VASP (PBEsol) gives WS2, doped with 10^20 cm⁻³ Nb, grown at 1100 °C with anion share 0.9 (remark: in holes, at the solubility limit) a log10 of the doping limit in cm⁻³ of 20.97.
Our DFT code (r2SCAN) predicts that 10^17.8 cm⁻³ As-doped ZnTe from growth at 1000 °C and anion share 0.2 (remark: in holes, at the solubility limit) has a log10 of the doping limit in cm⁻³ of 20.50.